## BaPd2In2 (P4/nmm), wavelength: 532, thickness: 10
PBEsol results
chroma: 20
fraction of incident solar radiation absorbed by a flat surface: 34 %
luminous transmittance in daylight (10 nm film): 45 %
spectral bandwidth of optical hyperbolicity: 0.00 eV
difference in %R between polarizations (λ = 532 nm): 7 points

## Li₂ZnSi (#194)
r2SCAN+rVV10 results
ΔEf: -0.31 eV atom⁻¹

## orthorhombic hydrogen chloride
LDA results
absorption length at 30.4 nm (TDDFT): 353.4 nm
absorption length at 58.4 nm (TDDFT): 12.8 nm
TD-DFT reflectivity R at λ = 30.4 nm: 0.23 %
TD-DFT reflectivity R at λ = 58.4 nm: 6.0 %
1/e absorption depth at 30.4 nm normalised to that at 58.4 nm: 27.6

## D0a NbPt₃
r2SCAN results
ΔEf: -0.72 eV atom⁻¹

## HfTeCl₂ (#71)
PBE results
average volume per atom: 33.3 Å^3/atom

## Cu2P (Fm-3m)
r2SCAN results
ΔEf: -0.12 eV atom⁻¹

## Ti₃B₄ (#71)
PBEsol, at 300 K with vibrations results
mean atomic volume at T = 300 K from the PBEsol functional with lattice vibrations: 9.61 Å^3/atom

## KBa₂Se₂Cl (#156)
vdW-DF-cx results
density: 4.01 g cm⁻³
energy relative to competing phases: 88 meV atom⁻¹